| Crystal | Case | Method | Remark | Result |
|---|---|---|---|---|
| 6-cation-layer unsupported (101) slab of anatase TiO2 (space group I41/amd) | 2×1 cell, bare, doped with 2 Y for Ti and 1 O vacancy per 39 Å² cell, dopants in the middle layers | r²SCAN on r²SCAN+rVV10 geometries | not checked against measurements | solution energy (taking up bixbyite Y2O3 and giving off rutile TiO2) 1.028 eV per Y; magnitude of the change on doping in the vacuum-level step 0.18 eV |
| freestanding HfO2 membrane with (111) faces and 6 cation layers, derived from the polar oIII polymorph (Pca2_1) | polar axis c, 1×2 cell, with 2 × (OH⁻ added on the positive face and H⁺ added on the negative face), doped with 2 Y for Hf and 1 O vacancy per 90 Å² cell, dopants in the outermost cation layer at the polarization's negative face | r²SCAN on r²SCAN+rVV10 geometries | not checked against measurements | solution energy (taking up bixbyite Y2O3 and giving off monoclinic HfO2) -0.690 eV per Y |